DFT results

Compound & Space group & Case & Method & Remark & Result \\
\hline
bare, unpassivated (001) surface of the monoclinic polymorph of HfO$_{2}$ & - & C atom (in C5H7O2; bonded to 3 H and C; one of 2 alike) of reacted acetylacetone (enol) (split into C5H7O2 (on Hf) and H (on O)), at a coverage of 0.95/nm² & r²SCAN on r²SCAN+rVV10 geometries & the surface is metastable, as it has a lower form; other products may be lower & Bader charge of C (ground state) -0.08 e; Bader charge of C (with the core hole, counting its charge) -1.18 e; adsorbate's gain of Bader electrons with the core hole (which overstates the charge transfer) 0.13; range of the initial-state C 1s shifts over the like atoms (highest less lowest) 0.19 eV \\
clean Cu(111) & - & H2 adsorbed on a full inhibitor layer of iodoethane (bound by EtI → C2H5* + I*; 2.7 per nm²), 1.48 nm² of surface per supercell & optB88-vdW//r²SCAN+rVV10 & r2SCAN+rVV10 missed its lab check on layers' densities and losses & molecular adsorption energy (negative if bound) -0.06 eV \\
(2,4-dimethylpentadienyl)(ethylcyclopentadienyl)ruthenium adsorbed on α-cristobalite SiO2(101) with 2.4 OSiMe3 and 2.4 OH per nm² & - & coverage 0.61 × 10¹⁴ cm⁻², molecular state & HSE06-D3//r²SCAN+rVV10 & not checked against measurements; distant slab atoms move, so it may depend on the cell's size; one of several forms of this termination & adsorption energy (negative if bound) -0.63 eV \\
Ta & Im-3m & randomly placed interstitial C atoms, 12.0 per 100 lattice sites & LDA on PBEsol geometries & - & density of states at the Fermi level 0.92 states/(eV atom) \\
elemental silicon (Si) & - & substitutional B atom complexed with a substitutional In atom, charge -1, spin 1/2, about C3v symmetry, nucleus: Si with 1 B at 2.04 Å and 3 Si at 2.39 Å, 2.04 Å from the atom with the most spin, mean of 3 alike & PBEsol on HSE06 geometries & - & net spin on the atom (in its Voronoi cell) 0.017 electrons \\
reaction Hf(N(CH3)2)3(NH2)* → Hf(N(CH3)2)3* + NH2* on Hf/N-terminated HfN(100) & - & - & rev-vdW-DF2 & this method puts whole depositions too far uphill; the program warned about an electronic state & reaction energy (each species adsorbed separately) 0.87 eV \\
Ru(0001) with one hcp-bound O atom per four top-layer Ru atoms (2×2 periodicity) & - & N atom (bonded to 2 C, and to Ru of the surface) of intact adsorbed pyridine, at a coverage of 0.99/nm² & r²SCAN+rVV10 & - & bond length N-C 1.35 Å; bond length N-Ru (to the surface) 2.21 Å; height above the adsorbate-free surface's top heavy atom 1.1 Å \\
substitutional In on the Al site at the 180° domain wall lying in the (11-20) plane of wurtzite AlN & - & armchair inversion domain boundary, charge state 0, one defect per 107 Å² of wall area & HSE06 on r²SCAN+rVV10 geometries & not checked against measurements & binding energy to the wall (positive if they attract) 0.015 eV; size of its energy difference between the two domains 0.000 eV \\
hydrogen-containing amorphous carbon (36 at.% H, cell formula C$_{96}$H$_{54}$) & - & one CO2 molecule, lowest-energy solute site in one amorphous cell, centred 2.25 Å from the nearest atom of the solute-free host, minimum solute–host separation r(O–H) = 2.31 Å & rev-vdW-DF2 on r²SCAN+rVV10 geometries & not checked against measurements; the glass is a bond-switching model; for the intact gas, which may also react with the glass & solution energy (from the free gas, negative if bound) -0.14 eV \\
tantalum heminitride (Ta$_{2}$N) & P-31m, trigonal & Ag substituting for Ta & RPBE on r²SCAN geometries & not checked against measurements & solution energy (against bulk Ag and bulk Ta) 3.19 eV \\
2H-WSe2 & P63/mmc & interstitial Cl, in the growth that favours it most, with chemical potentials relative to the elements of -1.2 eV for Cl & r²SCAN+rVV10 with HSE06 band edges & a lower state may be missing; not converged with the cell's size; not checked against measurements & formation energy with Fermi level at valence band top (charge +1) 3.47 eV; formation energy with Fermi level at valence band top (charge -1) 3.94 eV; formation energy with Fermi level in mid gap 3.19 eV \\
aqueous cleavage of the Si-Si bond of SiH(OH)-SiH2 in the ring SiH(OH)(SiH2)4 (a cluster model of amorphous silicon) by HF2⁻ & - & 3 extra explicit H2O, [etchant] = 1 M, associative pathway & ωB97M-V/C-PCM//B3LYP-D4 & this method missed its lab check & Gibbs energy barrier at 25 °C (largest rise from the reactants or any minimum reached first) 47.4 kJ/mol; log10 of the Eyring rate per bond in s⁻¹ (25 °C, 1 mol/L of etchant) 4.5 \\
CH$_{2}$CHCH$_{2}$ adlayer on the Mo(321) surface & - & slab area 1.11 × 10⁻¹⁴ cm² per cell & rev-vdW-DF2 & - & mean formation energy per adsorbate (6.3 per nm², against CH4(g) and H2(g)) 2.32 eV; mean formation energy per adsorbate (7.2 per nm², against CH4(g) and H2(g)) 2.52 eV \\
gas-phase reaction Mo(PhEt)(CO)3 → Mo(CO)3 + PhEt & - & PhEt: ethylbenzene & CCSD(T)//PBE0-D3(BJ) & not checked against measurements & bond dissociation enthalpy at 298 K 288.5 kJ/mol \\
β-gallium sesquioxide & C2/m, monoclinic & C substituting for O complexed with F substituting for O, charge 0, spin 1/2, on the O site with 3 Ga at a mean 1.91 Å and the O site with 3 Ga at a mean 1.87 Å, about C1 symmetry, nucleus: Ga with 1 C at 1.87 Å and 3 O at 1.87 to 1.90 Å, 1.87 Å from the atom with the most spin & r²SCAN on HSE06 geometries & this charge is never the stable one & quadrupole coupling eQVzz/h of ⁶⁹Ga -42.2 MHz; net spin on the atom (in its Voronoi cell) 0.010 electrons \\
titanium trialuminide (Al$_{3}$Ti) & I4/mmm, tetragonal & disorder due to antisite defects, D0₂₂ structure, long-range order parameter S = 0.89, with 1 for perfect order and 0 for a random alloy & LDA on PBEsol geometries & - & density of states at the Fermi level 0.50 states/(eV atom); energy above the perfect crystal 0.057 eV/atom \\
a-InGaZnO$_{4}$ (cooling rate 3 K/ps) & - & O atom (neighbours Ga at 1.82 Å (which has 4 O), Zn at 1.98 Å (5 O), Zn at 2.03 Å (4 O), In at 2.24 Å (6 O); 2.3 Å from the defect) at an O vacancy (charge +2; the missing O was bonded to 2 Ga and 2 Zn; nearest metals Ga at 2.1 Å, Zn at 2.2 Å, Zn at 2.3 Å, Ga at 2.3 Å and In at 3.4 Å) & r²SCAN with a full core hole & such values missed their lab check; a learned potential made the glass & shift of the onset of the O K-edge absorption (relative to the same atom without the defect) -0.20 eV; shift of the centroid of the O K-edge absorption (relative to the same atom without the defect) -0.32 eV \\
the third transition state in the aqueous cleavage of the Ge-Si bond of GeH(SiH3)F-SiH3 (a cluster model of SiGe) by HF2⁻ & - & 3 further explicit waters, etchant at 1 mol/L, associative path; at this point: Ge-F forms and 2 H transfers & B3LYP-D4/C-PCM & - & Ge-Si distance (bond to the leaving group) 3.800 Å; magnitude of the imaginary frequency 118 cm-1; Ge-F distance (forming bond) 2.457 Å; angle between the forming bond and the bond to the leaving group 87 degrees \\
Al$_{2}$SiO$_{5}$ layer on the (0001) surface of GaN & - & O atom (bonded to 1 Si at 1.64 Å and 2 Al at 1.75 to 1.94 Å; 1.3 Å into the amorphous Al2SiO5 from the interface at the N face (000-1) of GaN) in a stack & HSE06 & one small model of the interface & intrinsic-atomic-orbital (IAO) charge of O (ground state) -0.90 e \\
step Si$_{2}$H$_{6}$* + Cl* → SiH$_{3}$SiH$_{2}$* + HCl* on the Si-terminated (111) facet of the C54 phase of TiSi$_{2}$ & - & - & harmonic transition-state theory on optB88-vdW//rev-vdW-DF2 & the same calculation in rev-vdW-DF2 missed its lab check on barriers; only an estimate, as no saddle converged & log10 of the forward rate constant in s⁻¹ (200 °C, per site at unit coverages) 2.1; log10 of the forward rate constant in s⁻¹ (300 °C, per site at unit coverages) 4.0; log10 of the forward rate constant in s⁻¹ (400 °C, per site at unit coverages) 5.3; log10 of the backward rate constant in s⁻¹ (300 °C, per site at unit coverages) 9.1 \\
amorphous Al$_{2}$O$_{3}$ film surface with an areal OH density of 7.2/nm² & - & reaction O-H* + AlMe2(OiPr) → O-AlMe(OiPr)* + CH4 (AlMe2(OiPr) = isopropoxodimethylaluminium) at a full inhibitor layer of acetic acid (bound by AcOH + OH* → C2H3O2* + H2O; 5.4 per nm²), less one molecule per cell,, 1.11 nm² supercell, gas pressure 10 Pa & transition-state theory on HSE06-D3(BJ)//r²SCAN+rVV10 & not checked against measurements; one patch of a glass that a learned potential made; the reference layer relaxed to a lower form; the slab has a lower form; with estimated vibrations & log10 of the net rate per site in s⁻¹, ignoring competing reactions (150 °C) -5.4; log10 of the net rate per site in s⁻¹, ignoring competing reactions (250 °C) -3.8; log10 of the net rate per site in s⁻¹, ignoring competing reactions (350 °C) -3.8 \\
polar orthorhombic (Pca21) Hf0.5Zr0.5O2 with Ba on 6.25% of the cation sites and compensating vacancies on 3.12% of the O sites & - & (111) film at +2% biaxial strain, one quasi-random Hf15Zr15Ba2O62 cell & r²SCAN+rVV10 & not checked against measurements; the polar phase is strongly distorted & mean static permittivity (at fixed strain) 29.3; static permittivity normal to the film (at fixed strain) 27.0; mean optical permittivity 4.82; static permittivity along the long axis a (at fixed strain) 23.2; static permittivity along b (at fixed strain) 27.7; static permittivity along the polar axis c (at fixed strain) 36.9 \\
gas-phase EI fragmentation pathway NiOCl + e⁻ → NiO + Cl⁺ + 2e⁻ & - & - & PBE0-D3(BJ)//ωB97X-D3(BJ) & not checked against measurements & thermochemical threshold energy at 0 K 16.65 eV \\
columbium (Nb) & Im-3m, cubic & hop of a single V impurity into an adjacent Nb vacancy, d = 2.86 Å, Δ(x, y, z) = (0.5, 0.5, 0.5) in fractional coordinates & RPBE + a wind-force scattering model & the same calculation in r2SCAN missed its lab check; not relaxed in its magnetic state; its sign is often wrong in transition metals & electron-wind coefficient K, the wind's effective charge times the resistivity (negative if pushed along the electron flow) (current along the jump) 97 μΩ cm \\
gaseous RuOF⁻ & - & quintet, anion of: fluorooxoruthenium & B2GP-PLYP-D3(BJ)//ωB97X-D3(BJ) & the singlet is spin-contaminated, so the true gap may differ much; a ground state's spin is unsure & electronic energy of the singlet relative to the quintet 0.02 eV \\
adsorbed CH$_{3}$CH$_{2}$CH$_{2}$ on N/Ti-terminated TiN(100) & - & - & RPBE//rev-vdW-DF2 & the same calculation in rev-vdW-DF2 missed its lab check & formation energy (against CH4(g) and H2(g)) 2.76 eV \\
hafnium metal (Hf) & P6$_{3}$/mmc, hexagonal & (0001) intrinsic stacking fault with ...ABABCACA... stacking, 2% biaxial tensile strain in the plane & PBEsol on r²SCAN geometries & not checked against measurements & fault energy 346 mJ/m² \\
B19 IrW & - & - & r²SCAN + Boltzmann transport & this method missed its lab check & phonon-limited resistivity at 673 K (along a) 26.9 μΩ cm; phonon-limited resistivity at 673 K (along b) 26.7 μΩ cm; phonon-limited resistivity at 673 K (along c) 27.1 μΩ cm; phonon-limited resistivity at 673 K (averaged over directions) 26.9 μΩ cm \\
self-diffusion of gold along the Σ5 (310)[001] symmetric tilt boundary in fcc gold & - & - & PBEsol & the same calculation in r2SCAN missed its lab check; may depend on the cell's width & migration barrier of the Au vacancy (along [1-30]) 0.47 eV \\
beta-trisilicon tetranitride & - & N vacancy complexed with interstitial H, charge +1, spin 1/2, on the N site with 3 Si at a mean 1.73 Å, about Cs symmetry, nucleus: Si with 3 N at 1.69 to 1.71 Å, 3.1 Å from the atom with the most spin & DD-PBE0 on HSE06 geometries & this charge is never the stable one & net spin on the atom (in its Voronoi cell) 0.160 electrons \\
Σ13 (431)[-111] symmetric tilt grain boundary in CsCl-type IrAl & - & - & r²SCAN & - & shortest Al-Al distance 2.64 Å; shortest Al-Ir distance 2.41 Å; shortest Ir-Ir distance 2.75 Å \\
GePdZr & Pnma, orthorhombic & r2SCAN-relaxed structure, b < a < c & LAK + Boltzmann transport with a constant mean free path & the same calculation in r2SCAN missed its lab check; its Fermi surface is small, so slight doping could change this greatly & ordinary weak-field Hall coefficient at 295 K (negative if electron-like) (field along a) -275 ×10⁻¹⁰ m³/C; ordinary weak-field Hall coefficient at 295 K (negative if electron-like) (field along b) 96.0 ×10⁻¹⁰ m³/C; ordinary weak-field Hall coefficient at 295 K (negative if electron-like) (field along c) 91.0 ×10⁻¹⁰ m³/C; ordinary weak-field Hall coefficient at 295 K (negative if electron-like) (averaged over directions) -29.2 ×10⁻¹⁰ m³/C \\